Calculated properties

Calculations on C16H22Cl6F2N2Sn (P-1) with r2SCAN+rVV10 yield an electrons per atom (filled shells, F 2p) of 5.3 and a band centre from the valence band top (filled shells, F 2p) of -5.29 eV.

Calculations on Co5B16 (cobalt boride) (Pmma) with DFT-r2SCAN yield an electrons per atom (filled shells, Co 3d) of 7.8, a band centre from the Fermi level (filled shells, Co 3d) of -2.66 eV, an electrons per atom (filled shells, B 2p) of 2.5 and a band centre from the Fermi level (filled shells, B 2p) of -6.21 eV.

With DFT-r2SCAN, we obtain for CsK3Na8 (P3m1) an electrons per atom (filled shells, Cs 5p) of 6.0, a band centre from the Fermi level (filled shells, Cs 5p) of -10.75 eV, an electrons per atom (filled shells, K 3p) of 6.0 and a band centre from the Fermi level (filled shells, K 3p) of -16.08 eV.

Calculations on MoAs (molybdenum arsenide) (P-6m2) with DFT-r2SCAN yield an electrons per atom (filled shells, Mo 4d) of 5.5, a band centre from the Fermi level (filled shells, Mo 4d) of -2.99 eV, an electrons per atom (filled shells, As 4s) of 1.5, a band centre from the Fermi level (filled shells, As 4s) of -12.35 eV, an electrons per atom (filled shells, As 4p) of 3.4 and a band centre from the Fermi level (filled shells, As 4p) of -4.68 eV.